{"formula": "SnGeO2", "sg": "P4mm", "case": "-1.5% biaxial strain in the (001) plane", "xc": "LDA", "remark": "without LO-TO splitting", "highest phonon wavenumber at q = 0 (without LO–TO splitting) [cm-1]": 517}